DFT results

1. CaGeSe2 (space group Fd-3m): PBEsol (remark: without LO-TO splitting) ω_max(Γ) 234 cm^-1
2. B2CRh2Y (space group I4/mmm), at 5 GPa: r2SCAN a-axis lattice constant 3.740 Å, c lattice constant 10.27 Å, ρ 7.589 g/cc, average nearest-neighbor distance ⟨d_NN⟩ 1.904 Å, shortest center-to-vertex distance in the Rh coordination polyhedron 2.160 Å, longest Rh–X distance (X = first-shell neighbor) 2.160 Å